Computed values

initially bare m-ZrO2(-111) at an oxygen replacement density of 0.8 nm⁻², with 2 F taking the place of each O (surface unit cell of 1.33 nm²) was studied in r2SCAN+rVV10, where its number of cleaved back bonds in the supercell equals 0.0.
Hf0.5Zr0.5O2 (polar orthorhombic Pca2₁) doped with Sc on 6.25% of the cation sublattice and charge-balanced by vacancies on 1.56% of O sites (biaxially strained (-2%) (001) film, one Hf15Zr15Sc2O63 special quasi-random supercell, monodomain state, direction 1 the long axis and direction 3 the polar axis, with P measured from fluorite) was studied in PBEsol (remark: not checked against measurements), where its elastic stiffness C44 equals 82 GPa, its elastic stiffness C55 equals 91 GPa and its elastic stiffness C66 equals 131 GPa.
Within r2SCAN-D4//ωB97X-D3(BJ), the gas-phase dissociative electron attachment e⁻ + Hf(EtCp)(NMe2) → Hf(EtCp) + NMe2⁻ (remark: not checked against measurements) is found to have a thermochemical threshold at 0 K of 3.34 eV.
Within CCSD(T)//ωB97X-D3(BJ), the gas-phase dissociative electron attachment e⁻ + EtC≡CEt → CH3CH2CCCH2 + CH3⁻ (parent molecule: 3-hexyne) (remark: not checked against measurements) is found to have a thermochemical threshold at 0 K of 3.24 eV.
Within r2SCAN+rVV10, bis(N,N'-diisopropylacetamidinato)nickel adsorbed on hydroxylated α-Al2O3(0001), with 15.3 bridging OH per nm² (intact molecule, surface coverage 0.73 nm^-2) is found to have a minimum H-bond length, surface O-H···N (H···acceptor distance) of 2.34 Å, a largest Ni-N bond length change upon adsorption of 0.030 Å and a largest C-N bond length change upon adsorption of 0.016 Å.
An O atom (neighbours Ga at 1.90 Å (which has 4 O), Ga at 1.90 Å (4 O), Ga at 1.98 Å (4 O)) in a-InGaZnO4 (cooling rate 3 K/ps) (pristine structure from quench run 3, 1 eV line broadening, absolute energy scale set by the measured peak of ZnO) was studied in r2SCAN with a full core hole (remark: not checked against measurements; a learned potential made the glass), where its O K-edge XANES peak height (absolute cross section, peak 1 of 2) equals 1.14 Mb and its peak absorption cross section at the oxygen K edge (2nd peak out of 2) equals 1.00 Mb.
Within r2SCAN on r2SCAN+rVV10 geometries, a Cl atom (bonded to 3 Ru of the surface) of reacted TiCl4 (split into Cl3Ti (on O and Ru) and Cl (on Ru)) on Ru(0001), with a quarter layer of O in hcp hollows (2×2) (coverage 0.99 per nm²) (remark: other products may be lower) is found to have a ground-state partial charge on Cl from Bader analysis of -0.45 e, a Bader charge on Cl in the core-hole state, including the charge of the hole of -0.02 e and a number of electrons gained by the adsorbate on core-hole formation from Bader analysis, which overestimates the charge transfer of 0.61.
The reaction O-H* + MoO2Cl2 → O-MoO2Cl* + HCl at a full inhibitor layer of trimethoxy(propyl)silane (bound by Si(nPr)(OMe)3 + H* → SiC5H13O2* + CH4O; 1.6 per nm²), less one molecule per cell, on amorphous Ta2O5 with 4.7 OH per nm² (1.27 nm² cell) was studied in rev-vdW-DF2//r2SCAN+rVV10 (remark: not checked against measurements; one patch of a glass that a learned potential made; the slab has a lower form), where its overall reaction energy, separated reactants to separated products equals -0.07 eV.